| crystal | symmetry | functional | theoretical band gap Eg [eV] |
|---|---|---|---|
| PaNiIn | F-43m, cubic | HSE | 0.38 |
| Rb2CuTaS4 | F222, orthorhombic | an optimally tuned hybrid with spin-orbit coupling | 3.91 |